DFT results

With HISS, we obtain for Pt2Pd4Ge3 (space group Amm2) (remark: doubtful: the cell and its end members may not have kept one structure) an energy of mixing from Pt2Ge and Pd2Ge in the P-62m structure of -41.41 meV/atom.